Simulation summary

* amorphous InGaZnO4 of low density (5.24 g/cm³), In atom (neighbours O at 2.06, 2.13, 2.17, 2.18, 2.28 and 2.42 Å; nearest metal In at 3.28 Å; 4.45 Å from the defect) at an O vacancy (charge +1; the missing O was bonded to 2 In and 2 Zn; nearest metals In at 1.8 Å, In at 2.1 Å, Zn at 2.2 Å, Zn at 2.3 Å and Ga at 3.4 Å): LAK on r2SCAN geometries (remark: a learned potential made the glass; this form is never the stable one in HSE06) Ns↑ − Ns↓ in the atom's PAW sphere 0.002 electrons, p-orbital spin population in the atom's PAW sphere 0.002 electrons, d-orbital spin population in the atom's PAW sphere 0.001 electrons
* Ge(110) covered with hydrogen except at the reacting site, band of the bend of GeH bonded to three Ge (4 modes per cell) at the reacting site after the step PH3(g) → PH2* + H* (at two bonded surface atoms (bare Ge and bare Ge)), slab model with a cell area of 1.4 nm²: r2SCAN+rVV10 (remark: the product may have lower forms) ω_harm (intensity-weighted mean) 568 cm-1, harmonic wavenumber with deuterium substituted for hydrogen 406 cm-1
* Sc_Al at the Σ5 (310)[001] STGB in L1₂ Al3Sc, one antisite atom per 1.06 nm²: DFT-PBEsol (remark: not checked against measurements) embrittling potency per antisite atom in the Rice-Wang model, in the sign convention negative = embrittler and positive = cohesion enhancer, for the most stable site on either fracture surface 0.30 eV
* Si(001)-(2×1):H at an in-plane strain of −1.5%, reaction SiCl2(g) + H* → SiHCl2* (insertion in a surface bond) at a surface Si atom, 2.29 nm² simulation cell: RPBE//r2SCAN+rVV10 (remark: not checked against measurements) activation energy with respect to the adsorbed reactant 0.45 eV, ΔE‡ measured from the infinitely separated reactants 0.78 eV, energy barrier of the reverse step 1.85 eV, overall kinetic barrier (largest cumulative energy climb between any state and a later one) 0.78 eV
* non-crystalline SiO2 with 4.1 surface OH groups per square nanometer, reaction [C4H7O2]* + MoO2Cl2 → Cl* + [C4H7O2]MoO2Cl at a full inhibitor layer of butanoic acid (bound by nPrCOOH + OH* → C4H7O2* + H2O; 3.4 per nm²), less one molecule per cell,, surface cell area 1.45 nm², p = 10 Pa: transition-state theory on ωB97M-V//r2SCAN+rVV10 (remark: not checked against measurements; from a constrained structure, not a true saddle; one patch of a glass that a learned potential made; the slab has a lower form; with estimated vibrations) decadic logarithm of the rate coefficient in s⁻¹ for reaction out of the adsorbed state at 400 °C 1.2
* gaseous EtOH, name: ethanol: ωB97M-V//ωB97X-D3(BJ) vertical ionization energy 10.61 eV, adiabatic ionization energy (AIE) 10.17 eV
* the reaction CH3CH2OH* → CH3CH2O* + H* on Mo(110): rev-vdW-DF2 transition-state O–H bond length for the bond being broken 1.19 Å, imaginary frequency of the transition state (magnitude, rigid slab) 1117 cm-1, net charge on the adsorbate at the saddle point (Bader partitioning) -0.36 e, zero-point energy correction to the forward activation energy -0.17 eV
* amorphous indium gallium zinc oxide with an atomic ratio of In:Ga:Zn = 2:1:1, O atom (bonded to 1 In, 1 Ga and 1 Zn at 1.85 to 2.23 Å), defect-free, melt-quenched sample 5: LAK on r2SCAN geometries (remark: such values missed their lab check; a learned potential made the glass) nuclear quadrupole coupling constant C_Q of ¹⁷O 3.24 MHz
* interstitial O at the asymmetric 31° grain boundary (-5 -3 4)/(-3 2 1) in θ-CuAl2, site ranked 46 of 88 from the most stable by a learned potential, 0.91 solute atoms per nm²: r2SCAN + Landauer transport (remark: this method missed its lab check on pure metals' clean boundaries) solute-induced increase in specific grain boundary resistance 0.083 fΩ m², AR 1.08 fΩ m², mean probability of electron backscattering into the (-5 -3 4) grain for incidence from that grain 51.4 %, mean probability of electron backscattering into the (-3 2 1) grain for incidence from that grain 49.9 %, Landauer G/A 0.4676 ×10¹⁵ S/m²
* Cl at the Σ13 (510)[001] symmetric tilt grain boundary in fcc Cu, area per solute atom of 0.98 nm²: DFT (r2SCAN) (remark: not checked against measurements) surface binding energy of the solute relative to a substitutional site in bulk Cu, negative for binding, at the most stable site on either fracture surface -4.22 eV
* oxygen vacancy in TiN(001)/m-HfO2(010)/TiN(001) stack with 7.5 extra O atoms per nm², monoclinic HfO2 region, 7.4 Å away from the last atomic plane of the electrode at interface 1, bonded to 3×Hf, 9.4×10¹³ cm⁻²: DFT (r2SCAN) (remark: one site in one model) defect charge q for the Fermi level at that of the electrode 2 e, Bader electrons gained by the electrode from the defect 0.71, minimum Hf–Hf separation across the vacancy 3.62 Å
* aqueous cleavage of the Si-N bond of Si(NHSiH3)2F-NHSiH3 (a cluster model of silicon nitride) by H2O2 (keeping its O-O bond), microsolvated by 3 extra waters, 1 mol/L etchant, associative route: PBE0-D3(BJ)/SMD//B3LYP-D4 (remark: this method missed its lab check; the change with temperature is unreliable; ωB97M-V's Si-N barriers are far below those from measured etch rates) common logarithm of the transition-state theory (TST) rate per bond per second in 1 molar etchant at 80 °C 1.2
* Pca2_1 HfO2:Y with 6.25% Y on the cation sublattice and 1.56% compensating plus 3.12% uncompensated V_O on the O sublattice, 0 GPa, Hf30Y2O61 quasirandom supercell, single configuration, single domain, 1-axis on the long axis, 3-axis on the polarization vector as defined from cubic fluorite: DFT (r2SCAN) (remark: not checked against measurements; an electronic state is unsure) elastic stiffness C44 91 GPa, elastic stiffness C55 82 GPa, elastic stiffness C66 120 GPa
* cubic Y2O3 (#206), oxygen divacancy (VO–VO), charge -1, spin 1/2, about C2 symmetry, nucleus: Y with 6 O at 2.24 to 2.38 Å, 3.95 Å from the atom with the most spin, mean of 2 alike: PBEsol on HSE06 geometries Voronoi atomic spin population ρ 0.052 electrons
* near-interfacial oxygen vacancy in the Al2O3/GaN(0001) system, Ga-face (0001) GaN/a-Al2O3 interface 1, site 2.7 Å into the Al2O3, bonded to 3 Al: HISS (remark: one site in one model; shallow levels aren't counted; includes a wider rearrangement of the stack; a nearby site is lower; a lower state of another sort isn't counted; a lower structure may be missing) most stable defect charge state with the Fermi energy at the valence-band maximum of GaN 2 e, stable charge q at the GaN conduction-band edge Fermi level position 0.00 e
* aqueous conversion of [Zn(P2O7)(H2O)4]²⁻ (octahedral, singlet, ligand bound by 2 phosphoryl O) to [Zn(P2O7)(H2O)3]²⁻ (trigonal bipyramidal, singlet, ligand bound by 2 phosphoryl O), balanced by liquid water; ligand, in any protonation state: pyrophosphate: r2SCAN-D4/SMD//B3LYP-D4 with no outer waters (remark: not checked against measurements) ΔG° at 25 °C 6.9 kJ mol⁻¹
* bare Ru(0001), reaction nPrCOOH → C4H7O2* + H* (by O-H scission; nPrCOOH = butanoic acid), 1.01 nm² cell: r2SCAN+rVV10 dTS(O–H) of the bond cleaved in the reaction 1.30 Å, lower bound on the saddle-point imaginary frequency 1115 cm-1
* gas-phase dissociation ZnMe2(NCMe) → ZnMe(NCMe) + CH3, NCMe: acetonitrile: PBE0-D3(BJ)//ωB97X-D3(BJ) (remark: not checked against measurements) bond cleavage energy at 0 K 2.91 eV
* self-trapped hole center in the peroxide configuration (q = +2) in amorphous In-Ga-Zn oxide (1:2:1 cation ratio), on atoms within a few Å of an O site at the top of the valence band, originally bonded to Ga at 1.78 Å, Zn at 1.96 Å, In at 2.02 Å, Fermi level at the conduction band minimum, against the perfect film: DD-PBE0 (remark: a learned potential made the glass; not checked against measurements, and a related check on crystals missed; one site in one model; includes a lasting rearrangement of the glass) formation energy of the defect in the +2 charge state 4.40 eV
* gaseous GaH3(SMe2), name: (dimethyl sulfide)trihydridogallium: r2SCAN-D4//ωB97X-D3(BJ) (remark: not checked against measurements; the ion is at best metastable; a dipole-bound anion wouldn't show in this basis) AEA (anion consists of loosely bound fragments) -0.10 eV
* reaction of H3PO4 with SiH2(GeH3)2 in water to give P(O)(OH)2(OSiH2GeH3) and GeH4, 1 M in pure H2O, no dissociation, no explicit solvent waters: DLPNO-CCSD(T)/CBS//B3LYP-D4 plus ωB97M-V/SMD solvation (remark: checked against only a few measurements) Gibbs free energy of reaction at 25 °C -52.4 kJ mol⁻¹
* pristine W(110), MoF6 adsorbed on a full inhibitor layer of trimethoxy(propyl)silane (bound by Si(nPr)(OMe)3 → SiC5H13O2* + CH2O* + ½ H2; 2.0 per nm²), 1.48 nm² periodic slab model: optB88-vdW//r2SCAN+rVV10 (remark: not checked against measurements; the adsorbed precursor is ionized, so this holds only at about one per cell) energy change on adsorption of the intact molecule (negative if bound) -2.21 eV
* 2H-WSe2 (#194), Mn-on-W substitution (MnW): r2SCAN+rVV10 with HSE06 band edges (remark: less sure for a partly filled d or f shell; a charge may not be stable; this method missed its lab check) double acceptor level (−/2−) above Ev 1.43 eV, double acceptor level (−/2−) below Ec 0.07 eV
* the aqueous cleavage of the Si-N bond of Si(OH)3-N(SiH3)2 (a cluster model of silicon nitride) by H2F3⁻, 3 further explicit waters, etchant at 1 mol/L, associative path: B3LYP-D4/C-PCM (remark: this method missed its lab check; ωB97M-V's Si-N barriers are far below those from measured etch rates) free-energy increase ΔG at 25 °C between the two states identified by ωB97M-V as setting the barrier 70.1 kJ mol⁻¹
* CH3CH(CH3)NCCHNC(CH3)CH3 adsorbed on Co/Si-terminated CoSi(100): rev-vdW-DF2 change in zero-point energy upon adsorption 0.05 eV, total net Bader charge summed over the adsorbate atoms -1.57 e, ΔΦ_ads at an area of 1.56 nm² per adsorbate -0.80 eV, highest-frequency harmonic mode of the adsorbate 3086 cm-1
* non-crystalline Al2O3 with 7.2 surface OH groups per square nanometer, H2 adsorbed on a full inhibitor layer of ethanol (bound by EtOH + OH* → C2H5O* + H2O; 5.4 per nm²), surface cell area 1.11 nm², p = 10 Pa: transition-state theory on rev-vdW-DF2//r2SCAN+rVV10 (remark: r2SCAN+rVV10 missed its lab check on layers' densities and losses; one patch of a glass that a learned potential made; the reference surface relaxed to a lower form; the slab has a lower form) log10 of the equilibrium site occupancy (fraction of sites) by the intact molecule at 250 °C, neglecting reactions -9.2
* aminated monoclinic HfO2(001), with 3.8 bridging NH2 and 3.8 bridging OH per nm², S atom (bonded to H and C, and to Hf of the surface; accepting an H bond from N) of intact adsorbed EtSH, coverage 0.95 per nm²: r2SCAN ΔSCF on r2SCAN+rVV10 geometries (remark: not checked against measurements; the surface is metastable, as it has a lower form) ΔEB(S 2p3/2) relative to S bound to H and C in C₂H₅SH(g) -0.59 eV, initial-state part of the S 2p3/2 shift (relative to S bonded to H and C in gaseous EtSH) 0.89 eV, final-state (screening) part of the S 2p3/2 shift (relative to S bonded to H and C in gaseous EtSH) -1.48 eV
* gaseous AlMe2(hfac)⁺, doublet, cation of: (hexafluoroacetylacetonato)dimethylaluminium: ωB97X-D3(BJ) O–Al–O valence angle 96 deg
* gaseous MoSF3⁻, triplet, anion of: trifluorosulfidomolybdenum: PBE0-D3(BJ)//ωB97X-D3(BJ) (remark: the singlet is spin-contaminated, so the true gap is probably about twice this) singlet–triplet electronic energy gap (ES − ET) 0.33 eV
* aqueous cleavage of the Sn-O bond of Sn(OH)3-OIn(OH)2(H2O) (a cluster model of an oxide of In, Ga, Zn or Sn, such as IGZO or ITO) by HF2⁻, 3 additional explicit waters, etchant concentration 1 mol/L, via initial coordination of the entering group to the metal: ωB97M-V/SMD//B3LYP-D4 (remark: this method missed its lab check; includes the metal's uptake of water; the metal may hold too few waters; forms with a further bridge, which can be much lower, were left out) electronic energy of the product complex relative to the isolated reactants -176.3 kJ mol⁻¹
* gas-phase reaction GeH4 → GeH2 + H2: PBE0-D3(BJ) (remark: the same calculation in ωB97M-V missed its lab check) one-step enthalpic barrier at 298 K 198.6 kJ mol⁻¹, ΔS‡ (298 K, 1 bar), one step 22 J/(mol K)
* reaction cyclo[C(CH2CH3)(SiH2)CHCHCHCH]* → cyclo[C(CH2CH3)(SiH)CHCHCHCH]* + H* on Ni/Si-terminated NiSi(010) (axes b < a < c): rev-vdW-DF2 (remark: not checked against measurements) reaction energy E_rxn, non-interacting separate adsorbates -0.18 eV